DFT results

Formula	Case	Method	Remark	⁶⁷Zn C_Q [MHz]
a-InGaZnO4 at a low density of 5.53 g/cm³	Zn atom (bonded to 4 O at 1.92 to 1.99 Å) (the lower in coupling of 2 such), melt-quench model no. 6, without defects	HSE06 on r2SCAN geometries	such values missed their lab check; a learned potential made the glass	-16.4